Crystal & Case & Functional & Result \\
\hline
the product complex of the gas-phase ligand exchange TiBr4 + Al(C2H5)3 → Ti(C2H5)Br3 + Al(C2H5)2Br & singlet & ωB97X-D3(BJ) & Ti-Br distance (bond that the reaction breaks) 2.60 Å; Ti-Br Mayer bond order (bond that the reaction breaks) 0.63; Al-C distance (bond that the reaction breaks) 4.20 Å; Al-C Mayer bond order (bond that the reaction breaks) 0.00; Ti-C distance (bond that the reaction forms) 2.00 Å; Ti-C Mayer bond order (bond that the reaction forms) 1.22 \\
product complex of the gas-phase ligand exchange TiBr4 + Al(N(CH3)2)3 → Ti(N(CH3)2)Br3 + Al(N(CH3)2)2Br & singlet & ωB97X-D3(BJ) & Ti-Br distance (bond that the reaction breaks) 4.13 Å; Ti-Br Mayer bond order (bond that the reaction breaks) 0.00; Al-N distance (bond that the reaction breaks) 1.93 Å; Al-N Mayer bond order (bond that the reaction breaks) 0.61; Ti-N distance (bond that the reaction forms) 2.11 Å; Ti-N Mayer bond order (bond that the reaction forms) 0.68 \\
gaseous TiBr4 & name: titanium tetrabromide & ωB97X-D3(BJ) & Ti-Br distance (center to ligand) 2.299 Å; smallest Br-Ti-Br angle 109 degrees; largest Br-Ti-Br angle 110 degrees \\
TS for the homogeneous vapor-phase exchange of ligands that converts TiBr4 and BCl3 into TiBr3Cl and BBrCl2 & singlet path, step 1 of 2 & ωB97X-D3(BJ) & Ti-Br distance (bond that the reaction breaks) 2.43 Å; Ti-Br Mayer bond order (bond that the reaction breaks) 0.89; B-Cl distance (bond that the reaction breaks) 1.84 Å; B-Cl Mayer bond order (bond that the reaction breaks) 1.00; Ti-Cl distance (bond that the reaction forms) 2.66 Å; Ti-Cl Mayer bond order (bond that the reaction forms) 0.40 \\